DFT results

formula, system, method, remark, Bader charge of the reacting W atom at the transition state [e], Bader charge of the reacting Hf atom at the transition state [e], Bader charge of the reacting Cl atom at the transition state [e]
bare W(110) slab, "reaction HfCl4 → HfCl3* + Cl* at a full inhibitor layer of methanethiol (bound by MeSH → CH3S* + ½ H2; 8.1 per nm²), less one molecule per cell,, cell footprint 1.48 nm²", r²SCAN+rVV10, "an unconfirmed saddle; other bonds change too; the inhibitors move aside, over an unknown barrier; the reference layer relaxed to a lower form", 0.46, 2.36, -0.66